Computed values

Calculations on orthorhombic intermetallic Ba7Al2Bi (#36) with r2SCAN yield a magnetization M of 0.00 μB per atom.
With r2SCAN, we obtain for Zr3Cu3Zn14 (Im-3) a magnetization M of 0.00 μB per atom.
With r2SCAN+U+rVV10, we obtain for triclinic Cu2TaO4Cl (#2) a magnetization M of 0.00 μB per atom.
Calculations on orthorhombic ThTcGaH2 (thorium technetium gallium hydride) (#63) with r2SCAN yield a magnetization M of 0.00 μB per atom.